DFT results

DD-PBE0 on HSE06 geometries run on diamond cubic Si (Fd-3m), Ge on Si's site next to N on Si's site, charge 0, spin 1/2, about C3v symmetry, nucleus: Si with 4 Si at 2.35 Å, 3.77 Å from the atom with the most spin, mean of 3 alike (remark: sensitive to the k-mesh) finished: ∫(ρ↑ − ρ↓) dV over the atom's Voronoi cell = 0.035 electrons